{"formula": "diamond cubic Si", "sg": "Fd-3m", "case": "Al on Si's site next to interstitial Co, charge 0, spin 1, about C3v symmetry, nucleus: Si with 4 Si at 2.35 to 2.36 Å, 4.58 Å from the atom with the most spin, mean of 3 alike", "xc": "PBEsol on HSE06 geometries", "remark": "the isotropic part lacks core polarization", "isotropic ²⁹Si hyperfine coupling a [MHz]": -2.74, "axial ²⁹Si hyperfine coupling b (A∥ = a + 2b) [MHz]": -0.70}
{"formula": "alpha-quartz SiO2", "sg": "P3221", "case": "Mg on Si's site next to N on O's site, charge 0, spin 1/2, about C1 symmetry, nucleus: Si with 3 O at 1.59 to 1.62 Å and 1 N at 1.79 Å, 1.79 Å from the atom with the most spin", "xc": "DD-PBE0 on HSE06 geometries", "remark": "the isotropic part lacks core polarization", "isotropic ²⁹Si hyperfine coupling a [MHz]": 37.9, "axial ²⁹Si hyperfine coupling b (A∥ = a + 2b) [MHz]": -1.38}
{"formula": "4H-SiC", "sg": "P63mc", "case": "Fe on Si's site, 4H polytype, charge 0, spin 2, on the hexagonal site of Si, about Cs symmetry, nucleus: Si with 4 C at 1.86 to 1.89 Å, 3.09 Å from the atom with the most spin, the higher in isotropic coupling's size of 2 such", "xc": "DFT-HSE06", "remark": "the isotropic part lacks core polarization", "isotropic ²⁹Si hyperfine coupling a [MHz]": -5.98, "axial ²⁹Si hyperfine coupling b (A∥ = a + 2b) [MHz]": -0.81}
{"formula": "β-Si3N4", "sg": "P6_3/m", "case": "N-site vacancy adjacent to H at an interstitial site, charge -1, spin 1/2, on the N site with 3 Si at a mean 1.74 Å, about C1 symmetry, nucleus: Si with 1 H at 1.71 Å and 3 N at 1.77 to 1.81 Å, 2.93 Å from the atom with the most spin", "xc": "DFT-HSE06", "remark": "this charge is never the stable one; the isotropic part lacks core polarization", "isotropic ²⁹Si hyperfine coupling a [MHz]": -439, "axial ²⁹Si hyperfine coupling b (A∥ = a + 2b) [MHz]": -21.1}